DFT results

Crystal & Symmetry & Case & Method & Elastic strain energy [meV atom⁻¹] & Uniaxial stress σ (positive in tension) [GPa] \\
\hline
ZnSiO$_{3}$ & R32 & uniaxial strain ∥ [0001]: +3.6%, transverse dimensions constant & DFT (LDA) & 15.25 & 15.29 \\